{"formula": "Ta4Fe4Bi3Sb", "sg": "P-43m", "xc": "DFT-LDA", "remark": "doubtful: it includes the strain energy of another functional's geometry", "ΔHf [eV per atom]": -0.1}
{"formula": "2H-CdI2", "sg": "P-3m1", "case": "sheet, 2 layers", "xc": "GGA-PBE", "conduction-band effective mass [m₀]": 0.46}
{"formula": "Cd4Hg2STe5", "sg": "P3m1", "case": "neutral mercury antisite on the tellurium site (HgTe) (site 4 of 5), 36 atoms/cell", "xc": "GGA-PBE", "average outward relaxation of the first-neighbor shell around the defect [Å]": 0.114, "greatest distance moved by any host atom [Å]": 0.214}
{"formula": "CuBiOTe", "sg": "P4/nmm", "case": "(100) surface, 6.0 Å film", "xc": "GGA-PBEsol", "average nearest-neighbour interatomic distance [Å]": 2.358, "film thickness (nucleus to nucleus) [Å]": 4.460, "shortest interatomic distance d_min [Å]": 2.155}
{"formula": "Sb4Se3Te3", "case": "P substituting for Se (site 3 of 3) in a sheet, 1 in 6", "xc": "r2SCAN meta-GGA", "length of lattice vector a [Å]": 4.125, "b lattice parameter [Å]": 7.148, "out-of-plane distance between the outermost atoms [Å]": 7.221, "average distance from the impurity site to the 3 nearest atoms [Å]": 2.627, "areal strain based on area per atom [%]": -1.813}
{"formula": "MoO3", "sg": "P4/nmm", "xc": "SevenNet-0 (machine-learned potential)", "Hill shear modulus [GPa]": 55.37, "VRH-averaged elastic modulus E [GPa]": 136.4, "single-crystal elastic constant C11 [GPa]": 254.0, "single-crystal elastic constant C12 [GPa]": 148.3, "single-crystal elastic constant C13 [GPa]": 50.32, "single-crystal elastic constant C33 [GPa]": 51.76}
{"formula": "rock-salt RbCl(001) surface", "sg": "Fm-3m", "case": "10.0 Å thick", "xc": "GGA-PBE", "ionization energy [eV]": 6.0}
{"formula": "BiCrS2Br2", "sg": "Pmm2", "case": "two-dimensional crystal, 1 monolayer", "xc": "rev-vdW-DF2", "remark": "doubtful", "electron work function [eV]": 6.3}
{"formula": "GeHfSn4N8", "sg": "Pm", "xc": "PET-OMat-S+D3(BJ) (machine-learned potential)", "remark": "doubtful: the cell and its end members may not have kept one structure", "mixing energy relative to GeSn5N8 and GeHf5N8 in the Pm structure [meV atom⁻¹]": 21.60}
{"formula": "Hf2ZrS4Te2", "sg": "C2/m", "case": "sheet, 2 layers", "xc": "r2SCAN meta-GGA", "calculated Eg^dir [eV]": 1.208}
{"formula": "ordered ZnS0.8Se0.2", "sg": "R3m", "xc": "PW91", "calculated Eg^dir [eV]": 1.652}
{"formula": "perovskite LaScO3", "case": "neutral oxygen vacancy (VO) (5-fold site), supercell size: 40 atoms, reference: pure elements", "xc": "SevenNet-0 (machine-learned potential)", "formation energy E_f [eV]": 6.9}
{"formula": "HfC(0001) surface", "sg": "P63/mmc", "case": "7.0 Å thick", "xc": "GGA-PBEsol", "ionization energy [eV]": 4.2}
{"formula": "ordered In0.4Ga0.2Al0.4As", "sg": "Cm", "case": "silicon dopant on an arsenic site (SiAs) (next to 1 Al and 3 In), 1/15 substitution", "xc": "GGA-PBE", "length of lattice vector a [Å]": 7.217, "b lattice parameter [Å]": 4.173, "c-axis length [Å]": 17.31, "average distance from the impurity site to the 4 nearest atoms [Å]": 2.524, "ΔV/V (per-atom volumes) [%]": -0.251}
{"formula": "Heusler FeCo2Ge", "sg": "Fm-3m", "case": "(110) surface, 6.0 Å film", "xc": "PET-OMat-S (machine-learned potential)", "surface energy σ [J/m²]": 1.6}
{"formula": "ordered Cd0.5Zn0.5Te", "sg": "P3m1", "case": "neutral copper interstitial (Cu(i)), supercell size: 36 atoms, reference: pure elements", "xc": "MACE-MPA-0 (machine-learned potential)", "formation energy E_f [eV]": 1.1}
{"formula": "Ba2SnPbO6", "sg": "I4/m", "xc": "PBE0@PBE", "calculated bandgap [eV]": 1.9}
{"formula": "Mo2Co2NiSi4", "sg": "P3m1", "case": "(11-20) surface, 7.5 Å film", "xc": "GGA-PBEsol", "electron work function [eV]": 4.7}
{"formula": "trigonal Cs3Sb2Br9", "case": "germanium dopant on an antimony site (GeSb), 1/4 substitution", "xc": "GGA-PBE", "substitution energy [eV]": 0.7}
{"formula": "Ga2AlP3", "sg": "P3m1", "case": "neutral interstitial gallium (Ga(i)), 36 atoms/cell", "xc": "GGA-PBE", "calculated largest eigenvalue gap in the neighborhood of the Fermi level [eV]": 1.163, "calculated ε(lowest unoccupied) − ε(highest occupied) [eV]": 0.000}
{"formula": "LiPt", "sg": "Pm-3m", "case": "neutral nitrogen interstitial (N(i)), 32 atoms/cell", "xc": "GGA-PBE", "electronic density of states near the Fermi level (within about 0.4 eV) [states/eV per atom]": 0.384}
{"formula": "ZnSiO3", "sg": "R32", "case": "Ga substituting for Si, 25% Ga", "xc": "GGA-PBE", "length of lattice vector a [Å]": 5.004, "c-axis length [Å]": 13.15, "average distance from the impurity site to the 6 nearest atoms [Å]": 2.025, "ΔV/V (per-atom volumes) [%]": 3.388}
{"formula": "Sn2Ge3Si3", "sg": "P3m1", "case": "As substituting for Ge (site 3 of 3), 1 in 12", "xc": "PBE+rVV10L", "remark": "doubtful: it includes the strain energy of another functional's geometry", "substitution energy [eV]": -0.1}
{"formula": "ThCr2Si2-type BaPd2As2", "sg": "I4/mmm", "case": "Co substituting for Pd, 1 in 10", "xc": "GGA-PBEsol", "length of lattice vector a [Å]": 4.423, "c-axis length [Å]": 10.46, "average distance from the impurity site to the 4 nearest atoms [Å]": 2.365, "ΔV/V (per-atom volumes) [%]": -0.503}
{"formula": "Co2ZrSi2", "sg": "Fmmm", "xc": "revPBE", "electronic density of states near the Fermi level (within about 0.4 eV) [states/eV per atom]": 0.623}
{"formula": "ordered Mg0.5Cd0.5Te", "sg": "R3m", "case": "neutral tellurium vacancy (VTe) (next to 3 Cd and 1 Mg), supercell size: 28 atoms, reference: pure elements", "xc": "GGA-PBEsol", "formation energy E_f [eV]": 2.8}
{"formula": "ordered Hg0.5Cd0.5S0.5Te0.5(11-20) surface", "sg": "P3m1", "case": "4.4 Å thick", "xc": "SCAN", "remark": "doubtful: it includes the strain energy of another functional's geometry", "surface energy σ [J/m²]": 0.1}
{"formula": "PtCdPb", "case": "(110) film, about 9 Å thick, with Li for the outermost Cd", "xc": "GGA-PBE", "remark": "doubtful", "electronic density of states near the Fermi level (within about 0.2 eV) [states/eV per atom]": 0.502}
{"formula": "Ga2AlAs3", "sg": "P63mc", "case": "indium dopant on a gallium site (InGa) (site 2 of 2), 1/12 substitution", "xc": "r2SCAN meta-GGA", "substitution energy [eV]": 0.2}
{"formula": "InGaAlP3(010) surface", "sg": "Imm2", "case": "5.9 Å thick", "xc": "GGA-PBEsol", "average nearest-neighbour interatomic distance [Å]": 2.389, "film thickness (nucleus to nucleus) [Å]": 4.503, "shortest interatomic distance d_min [Å]": 2.340}
{"formula": "La2FeAlO6", "sg": "R-3", "case": "Hg substituting for Al, 1 in 4", "xc": "PBEsol+U", "total magnetic moment per cell [Bohr magnetons]": 19, "largest on-site spin moment [Bohr magnetons]": 4.148}
{"formula": "Sr2CuO2I2", "case": "La substituting for Sr in a sheet, 25% La", "xc": "GGA-PBEsol", "remark": "doubtful", "electron work function [eV]": 4.4}